Calculated properties

Within rev-vdW-DF2 + harmonic transition-state theory, inward diffusion of C at the Si-terminated ZrSi2(021) surface (axes c < a < b, 1.6 C atoms/nm², from its most stable site on the surface to that up to 2.58 Å deep) (remark: not checked against measurements) is found to have a decimal logarithm of the rate constant k in reciprocal seconds at 200 °C of -4.8, a decimal logarithm of the rate constant k in reciprocal seconds at 300 °C of -1.7 and a decimal logarithm of the rate constant k in reciprocal seconds at 400 °C of 0.5.

The reaction Ge-S + HCl → Ge-Cl + H-S of one molecule with one Ge-S bond in amorphous GeS2 (at one 2.22 Å bond picked as typical, with the attacked Ge bonded to 4 S, and the leaving S to 2 Ge at an angle of 106° to the bond) was studied in r2SCAN on r2SCAN+rVV10 geometries (remark: the same calculation in r2SCAN+rVV10 missed its lab check on reaction energies; a learned potential made the glass), where its net reaction energy E_rxn (reference: molecule in vacuum and empty glass matrix, negative values favorable) equals 0.40 eV.

Within HSE06 (partly with r2SCAN force constants) + T-matrix, interstitial Ni in 4H-SiC (P63mc) (4H polytype, charge +1, 1 unpaired electron) (remark: not checked against measurements; the defect's scattering is probably a little low; a charged defect's resonance can depend on the cell's size; leaves out scattering by the defect's spin or reorientation; rough, as its electronic state depends on the k-points) is found to have a lowest resonant phonon-scattering frequency, sharp or broad, from the scattering phase shifts of 3.6 THz.

a freestanding polar orthorhombic (Pmn2_1) HfO2 (010) slab with 6 cation layers (reference cell for hkl: 3.4 × 5.1 × 3.8 Å, adsorbate loading per face: 1 H2O per 26 Å²) was studied in r2SCAN+rVV10 (remark: not checked against measurements), where its polar displacement at the film center normalized to the bulk value (along the bulk polar direction) equals 99 %, its magnitude of the in-plane cation–anion polar displacement at the film center equals 0.311 angstrom and its magnitude of the relative cation–anion displacement along the surface normal in the middle of the slab equals 0.000 angstrom.

Within rev-vdW-DF2 on r2SCAN+rVV10 geometries, the reaction Si-O + HBr → Si-Br + H-O of one molecule with one Si-O bond in Si4O5N2 glass (at a typical Si–O–Si linkage of 149°, breaking bond 1.61 Å, target Si bonded to 3 O and 1 N, leaving O to 2 Si) (remark: the same calculation in r2SCAN+rVV10 missed its lab check on reaction energies; a learned potential made the glass; the attacked bond doesn't fully break) is found to have a net reaction energy E_rxn (reference: molecule in vacuum and empty glass matrix, negative values favorable) of 1.85 eV.

A C atom (bonded to H and 2 C; C-C 1.38 to 1.41 Å) of intact adsorbed Pt(MeCp)Me3 on GaN(10-10) (clean surface) (θ = 1.01 nm⁻²) was studied in r2SCAN ΔSCF on r2SCAN+rVV10 geometries (remark: not checked against measurements; partly dissociated, with a bond stretched by over 18%; at best metastable, as a reacted form is lower), where its core-level C 1s binding-energy shift (relative to C bonded to H, 2 C and Pt in gaseous Pt(MeCp)Me3, 1.42, 1.43 and 2.33 Å from its heavy neighbours) equals -0.97 eV, its initial-state part of the C 1s shift (relative to C bonded to H, 2 C and Pt in gaseous Pt(MeCp)Me3, 1.42, 1.43 and 2.33 Å from its heavy neighbours) equals 0.12 eV and its final-state (screening) part of the C 1s shift (relative to C bonded to H, 2 C and Pt in gaseous Pt(MeCp)Me3, 1.42, 1.43 and 2.33 Å from its heavy neighbours) equals -1.09 eV.

Within r2SCAN ΔSCF on r2SCAN+rVV10 geometries, an F atom (bonded to N; one of 3 alike) of intact adsorbed NF3 on beta-Si3N4 (0001) (clean surface) (θ = 0.67 nm⁻²) (remark: not checked against measurements; the surface is metastable, as it has a lower form; at best metastable, as a reacted form is lower; less sure, as electrons probably drifted into a level that the hole pulls down) is found to have a F 1s core-electron binding energy shift (ΔCEBE) relative to F bound to N in an isolated NF3 molecule of -0.84 eV and a screening contribution to the F 1s binding energy shift with respect to F bound to N in gaseous NF3 of -2.42 eV.

Within PBEsol (partly with r2SCAN force constants) + T-matrix and Boltzmann transport, Fe on Ga's site in beta-Ga2O3 (C2/m) (octahedral Ga site, charge +1, 2 unpaired electrons, no free-carrier scattering, 1e20 defects/cm³, axes b < c < a) (remark: the same calculation in r2SCAN missed its lab check on dopants that give free carriers; the defect's scattering is probably a little low; leaves out scattering by the defect's spin or reorientation; the change in the bonds probably reaches beyond the atoms calculated; sensitive to a small gap between the defect's levels) is found to have a lattice thermal conductivity along the a axis at 300 K of 12.2 W/m·K, a lattice thermal conductivity along the b axis at 300 K of 20.1 W/m·K and a lattice thermal conductivity perpendicular to the ab plane at 300 K of 15.9 W/m·K.

Within HSE06 on r2SCAN geometries, a Ga atom (with a share of the trapped electrons; neighbours O at 1.89, 1.89 and 1.90 Å; nearest metal Zn at 2.51 Å; 3.22 Å from the defect) at interstitial H (charge -1; as a hydroxyl; nearest metals Zn at 2.5 Å, Ga at 2.5 Å, Zn at 2.5 Å, Ga at 2.6 Å and Ga at 3.0 Å) in amorphous Ga-Zn oxide (Ga:Zn = 1:1) (remark: such values missed their lab check; a learned potential made the glass; metals trap two of the electrons; includes a lasting rearrangement of the glass) is found to have a NQCC C_Q for Ga-71 of -13.9 MHz and a quadrupolar asymmetry parameter η_Q of 0.43.

Within r2SCAN+rVV10 on rescaled PBEsol geometries, the step along [011] on the (100) surface of Ni (Fm-3m) (unreconstructed, one layer high, from the vicinal (7 -1 1) surface with terraces 8.6 Å wide) (remark: such dipoles came out smaller than the few measured ones) is found to have a step dipole per period along the edge (positive values lower the work function) of 0.126 D.

Within HISS, interstitial oxygen close to the interface of m-ZrO2(001) with amorphous SiO2 (2.4 Å into the monoclinic ZrO2 from interface 1, bonded to 1 O at charge +2, bonded to 1 Si + 1 Zr at charge -2) (remark: one site in one model; the defect moves or rebonds away from this site; the same calculation in HSE06 missed its lab check) is found to have an effective Hubbard correlation energy U of the defect at charge 0 of 1.38 eV and an effective Hubbard correlation energy U of the defect at charge -1 of -0.56 eV.

Bi-doped Σ3 (112)[1-10] symmetric tilt grain boundary in bcc Mo (lowest-energy site, one solute atom per 0.73 nm²) was studied in r2SCAN, where its nearest Mo neighbor distance of the Bi solute equals 2.82 angstrom, its q_Bader of the Bi solute equals -0.39 e and its bismuth solute atomic volume from Voronoi analysis equals 17.5 Å^3.

Within r2SCAN+rVV10//rev-vdW-DF2, the reaction Rh(acac)(cod)* → Rh(cyclo[CCH2CH2CHCHCH2CH2CH])(acac)* + H* on Rh(211) precovered with 5.6 Al per nm² (1.78 nm² cell, acac: acetylacetonate, cod: 1,5-cyclooctadiene) (remark: the same calculation in rev-vdW-DF2 missed its lab check on clean surfaces' barriers; it may split as it lands; the slab's lower magnetic state isn't used) is found to have an E_a from the adsorbed reactant of 0.70 eV.

F on O's site in amorphous In-Zn oxide (In:Zn = 1:3) was studied in DD-PBE0 (remark: a learned potential made the glass; not checked against measurements; the sites that gave a value needn't be typical; some of the neutral vacancies are shallow in r2SCAN, and may ionise in a larger cell), where its standard deviation over sites of the Fermi level, counted upwards from the conduction band minimum, at which the ion takes two electrons and parts into a neutral O vacancy and a distant ion (charge +1) equals 0.17 eV.

the elementary step SiH3Cl* → SiH3* + Cl* on the Cl-precovered (9.2 per nm²) Si-terminated TaSi2(10-12) surface (A = 1.53 nm²) was studied in harmonic transition-state theory on optB88-vdW//rev-vdW-DF2 (remark: the same calculation in rev-vdW-DF2 missed its lab check on clean surfaces' barriers; the surface itself rearranges; the layer rearranges into a higher form than its reference, and a lower one may exist; an adsorbed state may be short-lived; the layer has a lower arrangement that the search missed; the barrier may be too high, as the path starts above the reactants' lowest state; counts from the reactant's rearranged layer; the top may be too high, as its layer is in a higher form than the reactant's; may include a further rebuilding of the surface; the layer is metastable), where its log10(k_rev/s⁻¹) at 300 °C, per site at unit coverages equals 0.8.

An In atom (bonded to 4 O; to 5 O without the defect; 2.88 Å from the defect) at an O vacancy holding two H (charge +2; as one H on metal and a hydroxyl; the missing O was bonded to 1 In, 1 Ga and 1 Zn; nearest metals Zn at 1.9 Å, Ga at 2.1 Å, In at 2.9 Å, Ga at 3.3 Å and Ga at 3.3 Å) in a-In–Ga–Zn–O with cation ratio In:Ga:Zn = 1:2:1 was studied in r2SCAN (remark: such values missed their lab check, which had only other elements; a learned potential made the glass; the sign means little, as η is near 1), where its C_Q(¹¹⁵In) equals 196 MHz and its quadrupolar asymmetry parameter η_Q equals 0.90.

an extra Ir atom in amorphous La2Hf2O7 (charge 0, mean over cells) was studied in DD-PBE0 on r2SCAN geometries (remark: not checked against measurements; a learned potential made the glass), where its barrier to diffuse 10 Å from its lowest-energy site equals 2.13 eV.

Au migration by the interstitial mechanism in WC (P-6m2) was studied in r2SCAN (remark: not checked against measurements), where its migration barrier within the (001) plane equals 2.64 eV, its upper bound on the barrier to 3D long-range migration, E_m equals 4.21 eV, its solution energy at the highest saddle point, relative to bulk Au equals 16.33 eV, its energy cost of the true interstitial over the most stable form, where it replaces a host atom on its site equals 1.00 eV and its E_m for the direct interstitial mechanism, solute never residing on a host site equals 4.67 eV.

Within r2SCAN, As on O's site in monoclinic ZrO2 (P21/c) (on the O site with 3 Zr neighbours at a mean 2.09 Å, net spin 0 μB at charge +3 and 1 μB at charge +2, in a metastable form at charge +3) (remark: it has rearranged away from the named sites; one charge is never the lowest (negative U); this method missed its lab check) is found to have a transition level ε(3+/2+) measured from the VBM of 2.03 eV and a transition level ε(3+/2+) measured down from the CBM of 2.12 eV.

a freestanding (100)-oriented cubic fluorite CeO2 (Fm-3m) film 6 cation layers thick (NH-for-O exchange at a coverage of 1 per 29 Å² on each surface) was studied in one-shot HSE06 on r2SCAN+rVV10 orbitals and geometries (remark: this method missed its lab check; sensitive to the arrangement of H; the k-mesh can miss a band edge), where its mean bulk-based ionization potential (IP) of the top and bottom surfaces equals 7.42 eV.

Within r2SCAN+rVV10, an F atom (bonded to W; one of 6 alike) of intact adsorbed WF6 on AlN(10-10), with one NH2 on each top Al and one H on each top N (coverage 1.08 per nm²) (remark: at best metastable, as a reacted form is lower; a bond of the surface opens) is found to have an interatomic distance between bonded F and W atoms of 1.89 angstrom and a height above the topmost non-hydrogen atom of the adsorbate-free surface of 2.4 angstrom.

An N atom (in H3N2; bonded to H and N, and to Ga of the surface) of the adsorbed product of the step N2H4 → NHNH2* + H* (N2H4 dissociates at a bond to H) on GaAs(110) (clean surface) (θ = 0.74 nm⁻²) was studied in PBEsol ΔSCF on r2SCAN+rVV10 geometries (remark: its lab check passed, but had no case like this; the product may have lower forms), where its binding energy E_b of the nitrogen 1s level with respect to the vacuum level of the surface without adsorbates (calibrated to one measured line) equals 403.36 eV.

An O atom (bonded to 1 In and 2 Ga; to 1 In, 1 Ga and 1 Zn without the defect; 3.60 Å from the defect) at an O vacancy with one H 3.5 Å away (charge -1; as H on metal; the missing O was bonded to 1 Ga and 3 Zn; the metals nearest to the vacant site are Zn at 1.5 Å, Ga at 1.7 Å, Zn at 2.0 Å, In at 3.3 Å and Ga at 3.5 Å) in a-In–Ga–Zn–O with cation ratio In:Ga:Zn = 3:2:1 was studied in HSE06 on r2SCAN geometries (remark: such values missed their lab check; a learned potential made the glass; metals trap two of the electrons, and in HSE06 such forms are almost never as stable as charge +1), where its ¹⁷O quadrupolar coupling constant C_Q equals 4.90 MHz.

Within HSE06, V_O with added S near the a-Al2O3/a-InGaZn4O7 interface (0.1 Å deep in a-Al2O3, measured from interface 1) (remark: one site in one model; a nearby site is lower; a lower state of another sort isn't counted; a lower structure may be missing; the defect moves or rebonds away from this site; its depth differs with its charge; not checked against measurements) is found to have a binding energy with respect to atomic S (positive = exothermic binding) at E_F = E_V of amorphous InGaZn4O7 of 6.09 eV.